Relaxed structures from a DFT study of Sc on Ga's site at the threading mixed (a+c) dislocation in GaN (P63mc)

They can include metastable forms and reference structures, such as a clean host or a free molecule. Learned potentials proposed many of the starting structures, and made any amorphous part.

The defect in the dipole's cell (Ga335N336Sc, charge +2, net moment 2 μB), relaxed in r2SCAN:
672
Lattice="19.2073 -19.3712 2.4399 18.9034 19.3712 -3.2153 0 0 10.3674" pbc="T T T"
N 21.716 9.215 -1.775
N 16.979 11.977 -1.842
N 23.345 11.997 -1.793
N 15.545 14.818 -1.769
N 20.184 11.98 -1.748
N 18.757 14.76 -1.642
N 21.936 14.762 -1.63
Ga 28.034 7.464 -1.526
Ga 13.698 10.127 -1.506
Ga 15.306 7.276 -1.358
Ga 26.448 10.171 -1.381
N 20.638 17.535 -1.424
N 17.47 17.562 -1.432
Ga 16.908 10.104 -1.252
Ga 15.374 12.925 -1.277
Ga 24.909 7.432 -1.212
Ga 23.301 10.162 -1.181
Ga 24.94 12.92 -1.187
Ga 26.612 4.726 -1.148
Ga 18.553 7.344 -1.13
Ga 21.757 7.39 -1.086
Ga 20.122 10.13 -1.14
Ga 18.592 12.892 -1.11
Ga 21.783 12.907 -1.083
Ga 17.188 15.688 -0.976
Ga 20.335 4.613 -0.912
Ga 23.503 4.656 -0.947
Ga 20.376 15.671 -0.927
Ga 28.607 2.092 -0.809
Ga 25.445 1.935 -0.708
Ga 19.091 18.448 -0.706
Ga 35.337 0.965 -0.637
Ga 32.182 1.245 -0.633
Ga 19.141 1.824 -0.623
Ga 22.297 1.871 -0.639
Ga 27.322 -0.772 -0.4
N 32.598 4.82 -0.415
Ga 24.203 -0.879 -0.334
N 7.079 4.64 -0.27
Ga 12.857 0.54 -0.126
Ga 34.171 3.778 -0.135
N 10.356 4.57 -0.096
Ga 26.229 -3.636 0.016
Ga 9.879 0.843 0.036
Ga 6.727 0.914 0.045
N 8.863 7.392 -0.043
Ga 3.565 0.92 0.055
N 10.526 10.195 0.134
N 29.525 4.836 0.232
N 12.122 7.314 0.248
N 31.544 -4.48 0.294
Ga 16.803 -3.796 0.309
Sc 29.721 -3.361 0.308
Ga 5.44 3.697 0.269
Ga 8.649 3.665 0.343
Ga 28.037 -6.339 0.376
N 13.724 4.396 0.432
N 27.968 7.491 0.414
Ga 7.207 6.469 0.467
N 13.729 10.161 0.463
Ga 11.925 3.575 0.571
Ga 31.191 4.21 0.629
N 15.332 7.271 0.614
N 26.403 10.196 0.563
N 12.212 -4.758 0.723
Ga 10.426 6.411 0.661
N 24.888 7.425 0.734
N 16.921 10.114 0.713
N 15.379 12.953 0.688
Ga 15.404 -6.584 0.823
Ga 31.33 -6.371 0.837
N 26.587 4.697 0.795
N 18.567 7.326 0.832
N 20.117 10.134 0.817
N 23.278 10.171 0.768
N 18.577 12.913 0.849
N 24.896 12.953 0.762
N 10.649 -7.426 0.875
N 17.128 4.498 0.937
Ga 29.593 6.642 0.86
N 21.759 7.376 0.867
Ga 12.083 9.195 0.901
N 21.753 12.93 0.87
N 33.513 -1.688 1.011
N 20.362 4.579 1.047
N 23.522 4.625 1.003
Ga 13.676 6.286 1.043
Ga 28.013 9.292 1.047
N 17.131 15.718 0.983
N 20.327 15.704 1.028
N 30.417 -1.302 1.125
Ga 13.705 12.038 1.123
N 7.554 -7.379 1.229
Ga 13.86 -4.041 1.171
N 25.519 1.876 1.25
N 28.718 2.013 1.152
Ga 15.285 9.163 1.216
N 19.036 18.489 1.247
Ga 12.283 -6.578 1.325
N 9.232 -4.659 1.266
Ga 33.177 -3.581 1.29
N 35.343 1.009 1.321
N 32.153 1.244 1.321
N 19.17 1.778 1.336
N 22.34 1.834 1.318
Ga 26.495 6.543 1.298
Ga 24.877 9.256 1.333
N 16.009 1.634 1.356
Ga 28.178 3.845 1.375
Ga 16.957 6.394 1.418
Ga 18.517 9.194 1.417
Ga 16.944 11.973 1.376
Ga 23.341 11.995 1.441
Ga 15.448 14.785 1.433
Ga 10.694 -9.232 1.486
N 6.166 -4.603 1.495
Ga 23.369 6.483 1.512
Ga 21.719 9.226 1.456
Ga 20.163 11.975 1.479
N 11.202 -1.985 1.569
N 24.251 -0.922 1.621
N 27.418 -0.867 1.574
Ga 15.6 3.509 1.594
Ga 20.192 6.449 1.551
Ga 18.709 14.741 1.578
Ga 21.906 14.747 1.599
N 8.06 -1.847 1.687
N 14.76 -1.373 1.702
N 17.904 -1.058 1.72
N 21.085 -0.964 1.658
Ga 35.146 -0.878 1.745
Ga 18.811 3.65 1.747
Ga 25.132 3.736 1.666
Ga 9.165 -6.501 1.774
Ga 10.834 -3.824 1.847
N 4.9 -1.829 1.763
Ga 32.032 -0.676 1.83
N 12.833 0.568 1.804
Ga 21.996 3.699 1.762
N 34.116 3.821 1.798
Ga 17.423 17.528 1.789
Ga 20.6 17.512 1.802
N 23.038 -3.71 1.943
N 19.876 -3.749 2.016
N 26.26 -3.681 1.988
N 3.592 0.944 2.01
N 6.756 0.941 2
N 9.896 0.882 1.989
Ga 23.979 0.954 2.031
Ga 27.194 1.036 1.955
N 23.066 -14.726 2.126
Ga 7.766 -3.706 2.134
Ga 17.674 0.83 2.104
Ga 20.811 0.911 2.074
Ga 30.482 1.907 2.11
Ga 33.826 1.956 2.103
N 19.896 -14.723 2.187
N 21.626 -6.487 2.188
N 24.82 -6.46 2.18
N 16.772 -3.882 2.247
N 5.467 3.721 2.227
N 21.628 -11.981 2.269
N 24.826 -11.972 2.261
N 23.27 -9.225 2.266
N 26.486 -9.209 2.338
N 28.054 -6.439 2.348
Ga 4.635 -3.689 2.257
Ga 25.885 -1.795 2.346
Ga 14.657 0.577 2.25
N 8.684 3.699 2.306
N 16.779 -14.66 2.373
N 18.473 -11.97 2.422
N 20.094 -9.247 2.355
N 18.477 -6.537 2.365
N 29.58 -3.715 2.359
Ga 19.56 -1.884 2.435
Ga 22.719 -1.838 2.377
Ga 29.036 -1.744 2.378
Ga 12.88 -1.398 2.405
Ga 9.7 -1.003 2.388
N 31.043 3.793 2.447
N 7.232 6.489 2.427
Ga 19.607 -18.453 2.525
Ga 16.399 -2.034 2.528
Ga 3.349 -0.922 2.494
Ga 6.517 -0.928 2.455
N 11.958 3.592 2.533
N 16.941 -9.251 2.607
N 10.463 6.428 2.628
Ga 21.473 -15.684 2.724
N 15.345 -11.921 2.731
Ga 21.496 -4.623 2.686
Ga 24.672 -4.583 2.667
Ga 11.56 1.694 2.717
Ga 2.04 1.847 2.734
Ga 8.379 1.82 2.732
Ga 5.207 1.853 2.716
Ga 18.336 -15.68 2.83
Ga 23.239 -7.371 2.848
N 15.343 -6.557 2.762
N 31.349 -6.332 2.793
Ga 27.915 -4.561 2.824
Ga 32.689 4.671 2.849
N 29.543 6.556 2.798
Ga 20.062 -12.92 2.936
Ga 23.22 -12.908 2.857
Ga 21.698 -10.154 2.938
Ga 24.872 -10.13 2.922
Ga 20.093 -7.411 2.946
Ga 26.435 -7.343 2.918
Ga 18.395 -4.684 2.851
N 12.115 9.195 2.874
N 13.79 -9.233 2.997
N 13.727 -3.788 2.994
Ga 7.094 4.617 2.952
N 13.734 6.293 3.021
N 27.971 9.257 2.988
Ga 18.555 -10.164 3.109
Ga 28.082 -10.119 3.06
Ga 10.354 4.532 3.115
N 13.716 12.068 3.096
Ga 16.941 -12.887 3.163
N 12.205 -11.883 3.182
Ga 16.976 -7.438 3.225
Ga 29.673 -7.294 3.188
N 33.085 -3.564 3.249
N 26.446 6.497 3.241
Ga 8.847 7.382 3.174
N 15.31 9.167 3.187
N 12.218 -6.52 3.266
Ga 15.327 -4.723 3.319
N 28.092 3.752 3.318
N 24.853 9.239 3.279
Ga 10.488 10.195 3.348
N 16.959 11.991 3.343
Ga 15.422 -10.132 3.433
N 10.637 -9.197 3.427
Ga 31.281 -4.427 3.383
N 16.979 6.375 3.383
N 18.528 9.192 3.378
N 21.713 9.216 3.409
N 20.176 11.984 3.436
N 23.342 11.999 3.39
N 15.472 14.838 3.405
N 15.537 3.516 3.534
Ga 29.664 4.785 3.5
N 20.18 6.426 3.507
N 23.336 6.453 3.461
Ga 12.078 7.296 3.457
N 18.734 14.765 3.539
Ga 13.848 -12.766 3.572
N 25.063 3.69 3.61
N 21.928 14.764 3.553
Ga 13.846 -7.442 3.659
N 9.108 -6.455 3.718
N 35.09 -0.829 3.698
N 18.766 3.619 3.704
N 21.943 3.657 3.715
Ga 13.766 4.419 3.664
Ga 28.032 7.466 3.661
Ga 13.681 10.156 3.662
N 17.448 17.568 3.748
N 10.744 -3.738 3.789
N 32.042 -0.587 3.769
Ga 15.3 7.286 3.822
Ga 26.448 10.171 3.803
N 20.63 17.536 3.758
Ga 12.268 -10.094 3.853
N 27.073 0.997 3.905
N 30.292 1.394 3.939
Ga 16.9 10.113 3.929
Ga 15.347 12.942 3.903
Ga 12.359 -4.729 3.967
N 20.747 0.861 4.026
N 23.898 0.902 3.986
Ga 26.607 4.729 4.038
Ga 24.908 7.432 3.972
Ga 20.119 10.132 4.043
Ga 23.3 10.162 4.002
Ga 24.938 12.92 3.997
Ga 10.71 -7.41 4.119
N 7.704 -3.655 4.081
N 17.617 0.788 4.054
N 33.833 2.075 4.051
Ga 17.087 4.553 4.149
Ga 18.55 7.348 4.052
Ga 21.756 7.391 4.097
Ga 18.582 12.896 4.072
Ga 21.779 12.908 4.1
N 4.582 -3.649 4.209
Ga 33.436 -1.749 4.199
N 14.617 0.548 4.184
Ga 23.501 4.655 4.235
Ga 17.164 15.696 4.196
N 22.653 -1.891 4.329
N 25.806 -1.845 4.3
N 28.934 -1.719 4.293
N 12.827 -1.329 4.341
N 9.649 -0.951 4.349
Ga 20.333 4.614 4.271
Ga 20.367 15.672 4.254
N 19.499 -1.94 4.389
N 3.295 -0.881 4.448
N 6.463 -0.882 4.411
Ga 28.569 2.101 4.377
N 19.624 -18.424 4.481
Ga 7.574 -7.378 4.471
Ga 9.253 -4.688 4.509
N 16.389 -2.115 4.478
Ga 35.335 0.961 4.547
Ga 22.293 1.87 4.543
Ga 25.44 1.929 4.465
Ga 19.083 18.45 4.475
N 21.437 -4.666 4.638
N 24.627 -4.619 4.626
Ga 30.295 -0.478 4.637
Ga 32.223 1.227 4.564
Ga 15.988 1.714 4.578
Ga 19.139 1.824 4.559
N 21.488 -15.662 4.678
Ga 6.151 -4.619 4.732
N 11.501 1.782 4.678
N 1.992 1.887 4.687
N 5.166 1.892 4.671
N 8.344 1.866 4.69
N 18.331 -15.652 4.779
N 23.23 -12.891 4.811
N 23.219 -7.387 4.803
N 18.312 -4.743 4.796
N 27.873 -4.551 4.789
Ga 11.15 -2.068 4.799
Ga 24.199 -0.883 4.846
Ga 27.294 -0.764 4.793
N 32.554 4.768 4.777
N 20.05 -12.906 4.886
N 21.682 -10.153 4.889
N 24.881 -10.122 4.881
N 20.044 -7.433 4.894
N 26.448 -7.342 4.885
Ga 8.021 -1.88 4.913
Ga 14.742 -1.281 4.94
Ga 17.885 -0.994 4.941
Ga 21.051 -0.925 4.884
N 7.079 4.643 4.914
N 28.111 -10.111 5.028
Ga 4.863 -1.852 4.992
N 16.897 -12.879 5.106
N 18.513 -10.169 5.055
Ga 12.856 0.54 5.058
Ga 34.162 3.769 5.053
N 10.354 4.573 5.088
N 8.864 7.4 5.141
Ga 18.085 -17.515 5.238
N 16.899 -7.472 5.168
N 29.711 -7.284 5.165
Ga 19.861 -3.712 5.249
Ga 22.999 -3.677 5.169
Ga 26.179 -3.625 5.212
Ga 9.877 0.843 5.219
Ga 3.563 0.92 5.238
Ga 6.726 0.914 5.229
N 15.204 -4.806 5.257
N 10.533 10.218 5.321
Ga 19.945 -14.76 5.422
Ga 23.1 -14.751 5.356
N 15.354 -10.165 5.374
Ga 21.623 -6.464 5.42
Ga 24.798 -6.431 5.407
N 31.256 -4.36 5.39
Ga 29.399 -3.489 5.369
N 29.549 4.813 5.431
N 12.12 7.317 5.431
N 13.754 -12.861 5.512
Ga 21.656 -11.993 5.503
Ga 24.835 -11.976 5.488
Ga 23.274 -9.216 5.496
Ga 16.801 -3.797 5.493
Ga 5.439 3.698 5.453
Ga 8.648 3.667 5.526
Ga 16.842 -14.728 5.609
Ga 20.118 -9.244 5.592
Ga 26.472 -9.19 5.562
N 13.767 -7.473 5.599
Ga 18.498 -6.513 5.607
Ga 28.015 -6.375 5.582
N 13.721 4.397 5.614
N 27.976 7.482 5.598
N 13.738 10.147 5.635
Ga 18.519 -11.996 5.661
Ga 7.208 6.473 5.651
N 26.406 10.192 5.747
N 12.205 -10.13 5.792
Ga 11.924 3.576 5.754
Ga 10.425 6.414 5.845
N 15.333 7.267 5.795
Ga 16.985 -9.271 5.85
N 12.211 -4.758 5.907
Ga 31.179 4.082 5.877
N 24.887 7.427 5.917
N 16.924 10.111 5.895
N 15.397 12.955 5.875
N 24.899 12.952 5.945
Ga 15.398 -11.979 5.978
Ga 15.403 -6.585 6.007
Ga 31.273 -6.282 5.956
N 26.584 4.705 5.979
Ga 29.603 6.624 6.047
N 18.566 7.325 6.015
N 20.119 10.133 5.999
N 23.279 10.172 5.952
N 18.587 12.913 6.032
N 10.648 -7.427 6.059
N 17.126 4.497 6.119
N 21.757 7.378 6.05
Ga 12.084 9.197 6.085
N 21.757 12.93 6.053
Ga 13.847 -9.267 6.241
N 33.462 -1.661 6.168
N 20.358 4.581 6.23
N 23.512 4.633 6.185
Ga 13.675 6.285 6.226
Ga 28.017 9.285 6.231
N 17.183 15.728 6.157
N 20.345 15.706 6.21
N 28.636 2.032 6.316
Ga 13.752 11.984 6.311
Ga 12.274 -11.924 6.425
N 7.553 -7.379 6.413
N 9.23 -4.66 6.45
Ga 13.86 -4.041 6.356
N 25.473 1.901 6.423
Ga 15.294 9.15 6.4
N 19.052 18.494 6.429
Ga 12.282 -6.579 6.509
Ga 33.118 -3.534 6.453
N 30.29 -0.468 6.545
N 35.348 1.024 6.509
N 32.24 1.351 6.488
N 16.007 1.634 6.54
N 19.164 1.779 6.518
N 22.324 1.839 6.5
Ga 26.496 6.547 6.482
Ga 24.878 9.257 6.517
Ga 28.178 3.856 6.569
Ga 16.958 6.391 6.601
Ga 18.52 9.191 6.601
Ga 21.72 9.227 6.64
Ga 16.961 11.964 6.561
Ga 23.344 11.995 6.624
Ga 15.556 14.782 6.634
Ga 10.694 -9.233 6.67
N 6.163 -4.603 6.679
N 27.288 -0.776 6.72
Ga 20.191 6.449 6.735
Ga 23.366 6.488 6.695
Ga 20.17 11.972 6.663
N 11.2 -1.986 6.753
N 21.072 -0.963 6.84
N 24.22 -0.912 6.801
Ga 15.6 3.508 6.779
Ga 25.12 3.753 6.848
Ga 18.741 14.739 6.765
Ga 21.917 14.747 6.783
N 4.896 -1.829 6.947
N 8.058 -1.847 6.87
N 14.757 -1.375 6.885
N 17.899 -1.058 6.903
Ga 35.136 -0.862 6.924
Ga 18.809 3.65 6.93
Ga 21.991 3.702 6.946
Ga 9.164 -6.502 6.958
Ga 10.833 -3.825 7.031
Ga 32.104 -0.579 7.029
N 12.832 0.568 6.987
N 34.138 3.863 6.987
Ga 17.449 17.534 6.978
Ga 20.611 17.513 6.987
N 23.023 -3.707 7.126
Ga 27.12 1.092 7.149
N 18.037 -17.465 7.191
N 19.87 -3.75 7.2
N 26.213 -3.647 7.17
N 3.592 0.944 7.193
N 6.756 0.941 7.183
N 9.895 0.881 7.173
Ga 23.956 0.961 7.215
Ga 30.363 1.515 7.174
N 23.066 -14.724 7.311
Ga 7.764 -3.706 7.317
N 29.399 -3.432 7.327
Ga 17.67 0.829 7.288
Ga 20.801 0.912 7.258
Ga 33.85 2.01 7.31
N 19.892 -14.724 7.371
N 24.829 -11.965 7.446
N 23.272 -9.223 7.45
N 21.625 -6.488 7.372
N 24.823 -6.451 7.365
N 16.77 -3.884 7.431
Ga 4.631 -3.689 7.44
Ga 28.956 -1.514 7.376
Ga 14.656 0.576 7.434
N 5.468 3.721 7.411
N 21.627 -11.981 7.453
N 20.092 -9.25 7.538
N 26.495 -9.186 7.524
N 18.475 -6.54 7.55
N 28.077 -6.371 7.545
Ga 25.849 -1.771 7.545
N 8.684 3.698 7.489
N 16.768 -14.667 7.552
N 18.468 -11.974 7.605
Ga 19.553 -1.885 7.62
Ga 22.703 -1.837 7.561
Ga 12.878 -1.398 7.589
Ga 9.699 -1.003 7.572
Ga 6.515 -0.928 7.638
N 7.234 6.49 7.611
Ga 19.604 -18.455 7.708
Ga 16.395 -2.035 7.713
Ga 3.345 -0.922 7.676
N 11.958 3.591 7.716
N 31.058 3.767 7.695
N 16.936 -9.259 7.791
N 10.463 6.427 7.812
Ga 21.471 -15.684 7.907
N 15.329 -11.94 7.917
N 15.342 -6.561 7.945
Ga 21.489 -4.624 7.871
Ga 24.658 -4.574 7.856
Ga 11.559 1.694 7.901
Ga 2.042 1.847 7.917
Ga 8.378 1.819 7.916
Ga 5.207 1.853 7.899
Ga 18.331 -15.681 8.012
Ga 23.221 -12.905 8.04
Ga 23.243 -7.368 8.032
N 31.396 -6.324 7.951
Ga 18.392 -4.687 8.036
Ga 27.907 -4.459 8.013
Ga 32.675 4.694 8.021
N 29.542 6.558 7.982
Ga 20.06 -12.921 8.12
Ga 21.699 -10.153 8.121
Ga 24.878 -10.119 8.106
Ga 20.093 -7.413 8.13
Ga 26.452 -7.313 8.107
Ga 7.095 4.617 8.135
N 12.122 9.189 8.057
Ga 28.087 -10.106 8.245
N 13.788 -9.237 8.18
N 13.727 -3.79 8.178
N 13.736 6.289 8.205
N 27.971 9.257 8.171
Ga 16.935 -12.892 8.346
Ga 18.553 -10.167 8.293
Ga 10.354 4.531 8.299
N 13.76 12.015 8.281
N 12.202 -11.89 8.363
Ga 16.973 -7.444 8.409
Ga 29.69 -7.265 8.377
N 12.218 -6.523 8.449
N 33.225 -3.534 8.417
N 26.447 6.497 8.425
Ga 8.849 7.382 8.357
N 15.323 9.149 8.371
Ga 15.326 -4.727 8.503
N 28.093 3.748 8.51
N 24.854 9.238 8.463
Ga 10.493 10.193 8.529
Ga 15.415 -10.145 8.616
N 10.639 -9.2 8.611
N 16.984 6.369 8.567
N 23.337 6.453 8.645
Ga 12.079 7.292 8.641
N 18.535 9.186 8.561
N 15.539 3.514 8.719
Ga 29.679 4.767 8.655
N 20.183 6.424 8.691
Ga 13.826 -12.804 8.753
Ga 13.845 -7.446 8.843
Ga 31.732 -4.636 8.785
N 25.063 3.695 8.795
Ga 13.768 4.417 8.849
N 9.11 -6.457 8.901
N 35.122 -0.821 8.876
N 32.111 -0.582 8.95
N 18.768 3.617 8.889
N 21.944 3.658 8.9
Ga 12.268 -10.102 9.037
N 10.745 -3.738 8.972
N 27.077 1.022 9.112
N 30.296 1.344 9.114
Ga 12.359 -4.731 9.15
N 17.619 0.788 9.238
N 20.749 0.862 9.211
N 23.902 0.908 9.172
Ga 10.711 -7.413 9.303
N 7.707 -3.656 9.264
N 28.875 -1.654 9.272
N 33.823 2.082 9.266
Ga 17.09 4.55 9.334
N 4.589 -3.649 9.391
Ga 33.493 -1.727 9.427
N 14.617 0.547 9.367
N 22.656 -1.888 9.515
N 25.808 -1.831 9.502
N 12.828 -1.33 9.525
N 9.651 -0.952 9.533
N 19.501 -1.938 9.574
N 3.302 -0.88 9.63
N 6.466 -0.882 9.594
N 19.626 -18.423 9.664
Ga 7.576 -7.38 9.654
Ga 9.255 -4.689 9.692
N 16.391 -2.114 9.662
Ga 30.324 -0.56 9.734
N 21.444 -4.662 9.823
N 24.642 -4.611 9.816
Ga 15.989 1.713 9.762
N 21.491 -15.661 9.861
Ga 6.156 -4.62 9.915
N 11.502 1.781 9.862
N 1.994 1.888 9.871
N 5.167 1.891 9.854
N 8.345 1.865 9.873
N 18.337 -15.645 9.962
N 23.233 -12.89 9.994
N 23.226 -7.384 9.987
N 18.316 -4.741 9.98
N 27.945 -4.5 9.977
Ga 11.151 -2.069 9.982
N 20.054 -12.903 10.069
N 21.686 -10.15 10.072
N 24.887 -10.118 10.064
N 20.049 -7.43 10.077
N 26.464 -7.332 10.067
Ga 8.024 -1.881 10.097
Ga 14.743 -1.281 10.125
Ga 17.887 -0.994 10.126
Ga 21.054 -0.924 10.068
N 18.518 -10.162 10.237
N 28.116 -10.11 10.21
Ga 4.868 -1.852 10.175
N 16.907 -12.863 10.288
N 29.742 -7.277 10.347
Ga 18.091 -17.51 10.421
N 16.903 -7.467 10.351
N 15.206 -4.805 10.442
Ga 19.866 -3.71 10.432
Ga 23.011 -3.675 10.354
Ga 23.102 -14.75 10.539
Ga 19.95 -14.757 10.604
N 15.359 -10.155 10.556
Ga 21.628 -6.462 10.603
Ga 24.808 -6.426 10.588
N 13.761 -12.837 10.691
Ga 21.66 -11.99 10.686
Ga 24.838 -11.974 10.67
Ga 23.279 -9.213 10.679
Ga 26.479 -9.183 10.743
Ga 16.857 -14.708 10.796
Ga 18.526 -11.988 10.845
Ga 20.122 -9.239 10.775
N 13.769 -7.471 10.783
Ga 18.502 -6.511 10.79
N 12.206 -10.127 10.977
Ga 16.989 -9.266 11.032
Ga 15.403 -11.968 11.155
Ga 13.848 -9.265 11.424
Ga 12.274 -11.923 11.606
N 18.039 -17.46 12.376
